r2SCAN + spin-orbit coupling predicts that electrons in Ca2ZnSbN (P4/mmm) (remark: The undoped crystal's own electrons and holes change the coefficient by 10 μV/K or more up to 10²⁰ per cm³ at 300 K, up to 10²⁰ at 600 K and up to 10²¹ at 900 K, and the second set's often at heavier doping and lower temperature too. Those values, of which some even have their sign reversed, hang on the overlap, and on giving electrons and holes the same relaxation time. r2SCAN can close a real gap. HSE06 gives these bands no gap) has a thermopower S with 1e+18 carriers/cm³ at 600 K of 24 μV/K, a thermopower S with 1e+19 carriers/cm³ at 600 K of 24 μV/K, a thermopower S with 1e+20 carriers/cm³ at 600 K of 21 μV/K and a thermopower S with 1e+21 carriers/cm³ at 600 K of -38 μV/K.
r2SCAN + spin-orbit coupling predicts that holes in Ba2YO3F (P4/nmm) has a thermopower S with 1e+18 carriers/cm³ at 600 K of 726 μV/K, a thermopower S with 1e+19 carriers/cm³ at 600 K of 528 μV/K, a thermopower S with 1e+20 carriers/cm³ at 600 K of 334 μV/K and a thermopower S with 1e+21 carriers/cm³ at 600 K of 164 μV/K.